First-principles data

MgSc2Al9 in P4/mmm, Hf substituting for Sc, 1 in 8 by DFT (r2SCAN) => lattice constant a 4.085 Å, lattice constant c 12.29 Å, mean distance from the doped site to its 12 nearest neighbours 2.891 Å, change in volume per atom -0.196 %
Zn2Sr4N2AsP in Pm by PET-OMAD-S (machine-learned potential) => volume 21.6 Å³/atom
AgRbSe3 in C2/c, Sb_Se (4-fold site), substituted fraction x = 1/18 by DFT (r2SCAN) => lattice constant a 6.658 Å, lattice constant b 12.21 Å, lattice constant c 7.891 Å, mean distance from the doped site to its 2 nearest neighbours 2.586 Å, change in volume per atom 1.263 %
KNa2CrO4 in I-42m, (100) surface, 14.4 Å film by PET-OMat-S (machine-learned potential) => surface energy 0.44 J/m2
InAg2Au2 in R3m, neutral V_Ag (next to 9 Ag and 3 In), 35-atom simulation cell by r²SCAN+D3(BJ)-ATM (remark: doubtful) => density of states within about 0.4 eV of the Fermi level 0.313 states/eV per atom
Hf2SSe3, 2D sheet by rev-vdW-DF2 => electron affinity 5.19 eV
PtIrBaS6 in P312 by SCAN => density of states within about 0.4 eV of the Fermi level 0.768 states/eV per atom
Sr8BiSb2AsBr4 in Pm by vdW-DF-cx (remark: doubtful: it includes the strain energy of another functional's geometry) => energy of mixing from Sr4SbAsBr2 and Sr4BiSbBr2 in the P21/m structure 3.319 meV/atom